{"formula": "triclinic C₁₀H₁₅LiO₂S", "sg": "P-1", "xc": "r2SCAN+rVV10", "24 component of the elastic stiffness tensor in Voigt notation [GPa]": 2.8, "25 component of the elastic stiffness tensor in Voigt notation [GPa]": -3.6, "26 component of the elastic stiffness tensor in Voigt notation [GPa]": 0.0, "34 component of the elastic stiffness tensor in Voigt notation [GPa]": -0.9, "35 component of the elastic stiffness tensor in Voigt notation [GPa]": 2.7, "36 component of the elastic stiffness tensor in Voigt notation [GPa]": 1.1}